Calculated properties

## Ti4N5 [I4/m], +3.6% shear strain between [110] and [001]
DFT (r2SCAN) results
nearest-neighbor distance averaged over all atoms: 2.042 angstrom
minimum distance from N to its nearest neighbors: 2.040 angstrom
maximum first-shell bond length around nitrogen: 2.208 angstrom

## ScGeIO6 [P312], on the lattice of ScPbIO6
DFT (r2SCAN) results
remark: doubtful: two programs disagree under PBEsol
nearest-neighbor distance averaged over all atoms: 1.997 angstrom

## tetragonal silver indium disulfide, +2.25% (001) biaxial strain, out-of-plane dimension fixed
hybrid DFT (HSE06) results
nearest-neighbor distance averaged over all atoms: 2.533 angstrom
minimum distance from S to its nearest neighbors: 2.499 angstrom
maximum first-shell bond length around sulfur: 2.634 angstrom

## VMnIrRh [#47], +4.5% (001) biaxial strain, out-of-plane dimension fixed
DFT (PBEsol) results
remark: doubtful
nearest-neighbor distance averaged over all atoms: 2.677 angstrom
minimum distance from Mn to its nearest neighbors: 2.677 angstrom
maximum first-shell bond length around manganese: 2.731 angstrom

## MnFeCo2Ni [#42], +2.4% (001) biaxial strain, out-of-plane dimension fixed
DFT (PBEsol) results
nearest-neighbor distance averaged over all atoms: 2.420 angstrom
minimum distance from Co to its nearest neighbors: 2.415 angstrom
maximum first-shell bond length around cobalt: 2.450 angstrom

## In4GeSb2Se [#121]
DFT (r2SCAN) results
nearest-neighbor distance averaged over all atoms: 2.699 angstrom
unit-cell parameter a: 6.372 angstrom
unit-cell parameter c: 12.80 angstrom
average nearest-neighbor distance at the 4-coordinate In site: 2.765 angstrom

## PtSn2Ta2S10 [P-3m1], on the lattice of PtSn2V2S10
rev-vdW-DF2 results
nearest-neighbor distance averaged over all atoms: 2.497 angstrom
average nearest-neighbor distance at the 6-coordinate Ta site: 2.502 angstrom

## Sr2LuBiO6 [C2/m], +1.6% biaxial strain in the (010) plane, other dimensions held
hybrid DFT (HSE06) results
nearest-neighbor distance averaged over all atoms: 2.205 angstrom
minimum distance from Lu to its nearest neighbors: 2.213 angstrom
maximum first-shell bond length around lutetium: 2.251 angstrom

## C6H2Cl2N2O [P212121], on the lattice of C6H2Br2N2O
r2SCAN+D3(BJ) results
nearest-neighbor distance averaged over all atoms: 1.317 angstrom
d_avg (Cl site to first-shell neighbours): 1.712 angstrom

## Cu3SbTe4 [I-42m], +3% biaxial strain in the (001) plane, other dimensions held
DFT (r2SCAN) results
nearest-neighbor distance averaged over all atoms: 2.650 angstrom
minimum distance from Sb to its nearest neighbors: 2.889 angstrom
maximum first-shell bond length around antimony: 2.889 angstrom

## Ba2Li6In [#164], -3% strain applied along the [0001] axis
DFT (r2SCAN) results
remark: doubtful: the k-mesh, or the interpolation on it, may be too coarse
nearest-neighbor distance averaged over all atoms: 3.118 angstrom
minimum distance from Li to its nearest neighbors: 2.980 angstrom

## Cu2GeSe3 [Cmc21], -1.5% biaxial strain in the (010) plane, other dimensions held
hybrid DFT (HSE06) results
nearest-neighbor distance averaged over all atoms: 2.362 angstrom
minimum distance from Cu to its nearest neighbors: 2.392 angstrom
maximum first-shell bond length around copper: 2.419 angstrom

## RbAlAsH [#186], constrained to the RbAlPH lattice
hybrid DFT (HSE06) results
nearest-neighbor distance averaged over all atoms: 2.099 angstrom
average nearest-neighbor distance at the 3-coordinate As site: 2.431 angstrom

## RbZnBi [#129], constrained to the KZnBi lattice
DFT (r2SCAN) results
nearest-neighbor distance averaged over all atoms: 3.088 angstrom
average nearest-neighbor distance at the 9-coordinate Rb site: 3.635 angstrom

## 15R-carborundum, [11-20], [1-100] shear strain component = +1.5%
DFT (r2SCAN) results
nearest-neighbor distance averaged over all atoms: 1.879 angstrom
minimum distance from Si to its nearest neighbors: 1.878 angstrom
maximum first-shell bond length around silicon: 1.894 angstrom

## Cd4Sn4S2Te5Se [#10], constrained to the Pb4Sn4S2Te5Se lattice
DFT (r2SCAN) results
nearest-neighbor distance averaged over all atoms: 3.077 angstrom
average nearest-neighbor distance at the 6-coordinate Cd site: 3.057 angstrom

## Co5Al4 [#139], -4.5% (001) biaxial strain, out-of-plane dimension fixed
DFT (PBEsol) results
nearest-neighbor distance averaged over all atoms: 2.302 angstrom
minimum distance from Al to its nearest neighbors: 2.227 angstrom
maximum first-shell bond length around aluminum: 2.435 angstrom

## Pd4Ag5 [#71], constrained to the Pd4Cu5 lattice
DFT (PBEsol) results
nearest-neighbor distance averaged over all atoms: 2.593 angstrom
average nearest-neighbor distance at the 12-coordinate Ag site: 2.635 angstrom

## SnGeSeTe [#160], +3% uniaxial deformation along [0001], cell otherwise fixed
r2SCAN+rVV10 results
nearest-neighbor distance averaged over all atoms: 2.833 angstrom
minimum distance from Te to its nearest neighbors: 2.830 angstrom
maximum first-shell bond length around tellurium: 3.409 angstrom

## MgSn3C4N8 [R-3m], on the lattice of MgZn3C4N8
DFT (r2SCAN) results
nearest-neighbor distance averaged over all atoms: 1.445 angstrom
average nearest-neighbor distance at the 6-coordinate Sn site: 2.259 angstrom

## titanium(IV) oxide (TiO2) [#136], constrained to the SnO2 lattice
DFT (r2SCAN) results
nearest-neighbor distance averaged over all atoms: 2.055 angstrom
average nearest-neighbor distance at the 6-coordinate Ti site: 2.065 angstrom

## NbAs [I41md], +0.75% shear strain between [100] and [001]
DFT (r2SCAN) results
nearest-neighbor distance averaged over all atoms: 2.622 angstrom
minimum distance from As to its nearest neighbors: 2.619 angstrom
maximum first-shell bond length around arsenic: 2.631 angstrom

## AlRu2MoN4 [#156], constrained to the CrRu2MoN4 lattice
DFT (r2SCAN) results
nearest-neighbor distance averaged over all atoms: 2.016 angstrom
average nearest-neighbor distance at the 6-coordinate Al site: 2.034 angstrom

## Ni2AgCuAl6 [#156], [0001], [11-20] shear strain component = +3%
DFT (r2SCAN) results
nearest-neighbor distance averaged over all atoms: 2.408 angstrom
minimum distance from Cu to its nearest neighbors: 2.430 angstrom
maximum first-shell bond length around copper: 2.907 angstrom

## C10H10F6IN2P [#12], -1.5% (100) biaxial strain, out-of-plane dimension fixed
r2SCAN+D3(BJ) results
nearest-neighbor distance averaged over all atoms: 1.262 angstrom
minimum distance from P to its nearest neighbors: 1.617 angstrom
maximum first-shell bond length around phosphorus: 1.619 angstrom

## BrI [Cmcm], -3% biaxial strain in the (001) plane, other dimensions held
HSE06+D3 results
nearest-neighbor distance averaged over all atoms: 2.710 angstrom
minimum distance from Br to its nearest neighbors: 2.710 angstrom
maximum first-shell bond length around bromine: 2.710 angstrom

## Sc2Ni4AlSi3 [#115], constrained to the Y2Ni4AlSi3 lattice
DFT (PBEsol) results
nearest-neighbor distance averaged over all atoms: 2.427 angstrom
average nearest-neighbor distance at the 16-coordinate Sc site: 3.044 angstrom

## ZnZr4In5 [P4/mmm], on the lattice of MgZr4In5
DFT (r2SCAN) results
nearest-neighbor distance averaged over all atoms: 3.119 angstrom
average nearest-neighbor distance at the 12-coordinate Zn site: 3.078 angstrom

## orthorhombic inverse perovskite Sr3SiO, [010], [001] shear strain component = +4.5%
DFT (r2SCAN) results
nearest-neighbor distance averaged over all atoms: 2.676 angstrom
minimum distance from Sr to its nearest neighbors: 2.546 angstrom
maximum first-shell bond length around strontium: 2.585 angstrom

## Rb4AuH3 [Fmmm], on the lattice of Cs4AuH3
DFT (PBEsol) results
nearest-neighbor distance averaged over all atoms: 3.176 angstrom
average nearest-neighbor distance at the 6-coordinate Rb site: 3.269 angstrom

## Cu4ZnCdSn2S8 [#5], +2% (001) biaxial strain, out-of-plane dimension fixed
hybrid DFT (HSE06) results
nearest-neighbor distance averaged over all atoms: 2.389 angstrom
minimum distance from Sn to its nearest neighbors: 2.426 angstrom
maximum first-shell bond length around tin: 2.457 angstrom

## Au2Sn [#225]
DFT (r2SCAN) results
nearest-neighbor distance averaged over all atoms: 2.788 angstrom
unit-cell parameter a: 6.438 angstrom
average nearest-neighbor distance at the 8-coordinate Sn site: 2.788 angstrom